Simulation summary

According to ωB97M-V without VV10//ωB97X-D3(BJ), gaseous SiMe2(vinyl) (name: dimethyl(vinyl)silicon) (remark: not checked against measurements) has a mean static electronic polarizability ⟨α⟩ of 12.9 Å^3. At the ωB97M-V without VV10//ωB97X-D3(BJ) level, gaseous BCl2 (name: boron dichloride) (remark: not checked against measurements) shows a mean static electronic polarizability ⟨α⟩ of 6.74 Å^3. At the ωB97M-V without VV10//ωB97X-D3(BJ) level, gaseous TeO2Cl (name: chlorodioxotellurium) (remark: not checked against measurements) shows a mean static electronic polarizability ⟨α⟩ of 9.11 Å^3. At the ωB97M-V without VV10//ωB97X-D3(BJ) level, gaseous BFCl (name: chlorofluoroboron) (remark: not checked against measurements) shows a mean static electronic polarizability ⟨α⟩ of 4.78 Å^3.